Calculated properties

Compound	Symmetry	Case	Theory	Remark	Result	experimental value
ordered In₀.₇₅Al₀.₂₅As	P4̄3m, No. 215	Ru substituting for In, chemically ordered alloy	HSE06 hybrid DFT	spin-orbit coupling matters here, and is left out; less sure for a partly filled d or f shell; a lower state may be missing	ε(+1/0) − Ev 0.59 eV; Ec − ε(+1/0) 0.45 eV	-
alpha-Ga₂O₃	-	Zn substituting for Ga	HSE06 hybrid DFT	a charge may not be stable; the host's gap may be too narrow; not checked against measurements	ε(+1/0) − Ev 0.57 eV; Ec − ε(+1/0) 4.07 eV; ε(0/−1) − Ev 0.72 eV; Ec − ε(0/−1) 3.91 eV	Ga2O3 (β, C2/m): defect level above the valence band 0.79 eV (film, for Zn, deep acceptor, Zn on Ga site, Mg-Zn co-doped, optical absorption)
C	Fd-3m	interstitial Mo	G₀W₀@r2SCAN + r2SCAN relaxation energies	a lower state may be missing; not converged with the cell's size; less sure for a partly filled d or f shell; the host's gap may be too narrow; not checked against measurements	ε(+1/0) − Ev 1.10 eV; ε(0/−1) − Ev 5.22 eV	-
B-site Ti substitutional in a freestanding hexagonal BN sheet	-	-	r2SCAN+rVV10	the electrons may not be bound; such values missed their lab check	ε(0/−1) − Ev 4.58 eV; (0/-1) charge transition level relative to the vacuum level -1.46 eV	-
ordered Ga₀.₁₂₅Al₀.₈₇₅N	Cm, No. 8	Be substituting for Ga, chemically ordered alloy	HSE06 hybrid DFT	the host's gap may be too narrow; not checked against measurements	ε(0/−1) − Ev 1.03 eV; Ec − ε(0/−1) 4.20 eV	-
monoclinic ZrO₂	-	S substituting for O, 3-fold Zr-coordinated O site, mean distance 2.09 Å, total magnetic moment 0 μB for q = +6 and 1 μB for q = +5, metastable configuration for q = +5	HSE06 hybrid DFT	it has rearranged away from the named sites; one charge is never the lowest (negative U); an unsure charge correction	ε(+6/+5) − Ev 4.06 eV; Ec − ε(+6/+5) 1.23 eV	-
an adatom of Li on free-standing monolayer 2H-WSe2	-	-	dielectric-dependent range-separated hybrid r2SCAN	depends on the cell's size; a charge is only barely stable; such values missed their lab check	ε(0/−1) − Ev 2.50 eV; Ec − ε(0/−1) 0.07 eV; (0/-1) charge transition level relative to the vacuum level -3.26 eV	-
free-standing Janus WSSe ML (2H) containing Nb at one W site	-	-	HSE06 hybrid DFT	depends on the cell's size; such values missed their lab check	ε(+1/0) − Ev -0.22 eV; Ec − ε(+1/0) 2.46 eV; (+1/0) charge transition level relative to the vacuum level -6.04 eV	-
HfO2	Pca21	W on Hf's site	DD-RSH-CAM	spin-orbit coupling matters here, and is left out; less sure for a partly filled d or f shell	ε(−1/−3) − Ev 6.02 eV; Ec − ε(−1/−3) 1.09 eV; ε(−3/−4) − Ev 6.16 eV; Ec − ε(−3/−4) 0.94 eV	-
monoclinic As₂Se₃	P2₁/c, No. 14	interstitial Ti	DD-RSH-CAM	a lower state may be missing; less sure for a partly filled d or f shell; this method missed its lab check	ε(+3/+2) − Ev 0.35 eV; Ec − ε(+3/+2) 1.84 eV; ε(+2/0) − Ev 1.29 eV; Ec − ε(+2/0) 0.89 eV	-
Si-I	-	Ge substitutional adjacent to a N substitutional, minimum-energy configuration at every charge state	HSE06 hybrid DFT	-	ε(0/−1) − Ev 0.87 eV; dε(0/-1)/dP, referenced to the VBM -17 meV/GPa; linear pressure coefficient of E_CBM − ε(0/-1) -1 meV/GPa	-
alpha-quartz SiO₂	P3₂21, No. 154	Cr substituting for Si, minimum-energy configuration at every charge state	DD-r2SCAN	not checked against measurements	ε(+1/0) − Ev 2.29 eV; dε(+1/0)/dP, referenced to the VBM 47 meV/GPa; linear pressure coefficient of E_CBM − ε(+1/0) 82 meV/GPa	-
diamond-cubic Ge	-	interstitial K	r2SCAN with HSE06 band edges + a hydrogenic model with r2SCAN's band mass	an unsure finite-size correction; a lower state may be missing; spin-orbit coupling matters here, and is left out; too shallow, from the light mass at Γ; this method missed its lab check	ε(+1/0) − Ev 0.76 eV; Ec − ε(+1/0) 0.00 eV	-
In-for-Bi substitution in a freestanding monolayer of BiOCl	-	-	HSE06 hybrid DFT	one charge is never the lowest in HSE06 (negative U); such values missed their lab check	ε(0/−1) − Ev 3.49 eV; Ec − ε(0/−1) 0.27 eV; (0/-1) charge transition level relative to the vacuum level -4.68 eV; ε(−1/−2) − Ev 3.05 eV; Ec − ε(−1/−2) 0.72 eV; (-1/-2) charge transition level relative to the vacuum level -5.13 eV	-
α-Al₂O₃	-	Fe substituting for Al, spin magnetic moments of 4 and 3 μB in charge states -1 and -2, respectively	HSE06 hybrid DFT	-	ε(−1/−2) − Ev 7.53 eV; Ec − ε(−1/−2) 0.58 eV	-
Ge4Se3S	P-1	interstitial Cr, an ordered alloy	DD-RSH-CAM	a lower state may be missing; less sure for a partly filled d or f shell; a less sure level; this method missed its lab check	ε(+2/0) − Ev 0.95 eV; Ec − ε(+2/0) 0.46 eV	-
HfSiO₄	I4₁/amd, No. 141	La substituting for Si	HSE06 hybrid DFT	less sure for a partly filled d or f shell; a charge may not be stable; the host's gap may be too narrow; not checked against measurements	ε(+3/+2) − Ev 0.66 eV; Ec − ε(+3/+2) 6.55 eV; ε(+2/+1) − Ev 0.70 eV; Ec − ε(+2/+1) 6.51 eV; ε(+1/0) − Ev 2.13 eV; Ec − ε(+1/0) 5.09 eV	-
Br on S's site in free-standing monolayer 2H-MoS2	-	-	r2SCAN+rVV10 + SOC	such values missed their lab check	ε(+1/0) − Ev 1.09 eV; Ec − ε(+1/0) 0.64 eV; (+1/0) charge transition level relative to the vacuum level -5.04 eV; ε(0/−1) − Ev 1.96 eV; Ec − ε(0/−1) -0.23 eV; (0/-1) charge transition level relative to the vacuum level -4.17 eV	-
vanadium on Mo's site beside an adatom of H in free-standing monolayer 2H-MoSe2	-	-	HSE06 hybrid DFT	the same atoms are lower as another defect; such values missed their lab check	ε(+1/0) − Ev -0.11 eV; Ec − ε(+1/0) 2.08 eV; (+1/0) charge transition level relative to the vacuum level -5.83 eV; ε(0/−1) − Ev 1.57 eV; Ec − ε(0/−1) 0.41 eV; (0/-1) charge transition level relative to the vacuum level -4.15 eV	-
O on Se's site in free-standing monolayer GeSe (puckered)	-	-	dielectric-dependent range-separated hybrid r2SCAN	the defect holds the carrier little better than the perfect sheet does; one charge is never the lowest in HSE06 (negative U); such values missed their lab check	ε(0/−1) − Ev 2.25 eV; Ec − ε(0/−1) 0.40 eV; (0/-1) charge transition level relative to the vacuum level -3.26 eV	-
rhombohedral YOF	R3̄m, No. 166	C substituting for F	r2SCAN with HSE06 band edges	an unsure finite-size correction; the host's gap may be too narrow	ε(+5/+3) − Ev 2.36 eV; Ec − ε(+5/+3) 4.28 eV	-
c-In₂O₃	-	interstitial P	HSE06 + a hydrogenic model with r2SCAN's band mass	a lower state may be missing; the host's gap may be too narrow; this method missed its lab check	ε(+3/+2) − Ev 2.38 eV; Ec − ε(+3/+2) 0.23 eV; ε(+2/+1) − Ev 2.51 eV; Ec − ε(+2/+1) 0.10 eV; ε(+1/0) − Ev 2.58 eV; Ec − ε(+1/0) 0.03 eV	-
InGaZnO4	P2/m	vacancy of O next to a vacancy of Zn, with its cations ordered, on the O site with 2 Ga + 2 Zn neighbours at a mean 1.99 Å, net spin 0 μB at charge +2 and 1 μB at charge +1, in a metastable form at charge +2	DD-r2SCAN	may be a broken-symmetry spin state; one charge is never the lowest (negative U)	ε(+2/+1) − Ev 1.01 eV; Ec − ε(+2/+1) 3.07 eV	-
Co substitutional at the Te site of freestanding single-layer 2H-MoTe₂	-	-	r2SCAN+rVV10	such values missed their lab check	ε(+1/0) − Ev 0.09 eV; Ec − ε(+1/0) 1.08 eV; (+1/0) charge transition level relative to the vacuum level -4.98 eV; ε(0/−1) − Ev 0.94 eV; Ec − ε(0/−1) 0.23 eV; (0/-1) charge transition level relative to the vacuum level -4.13 eV	-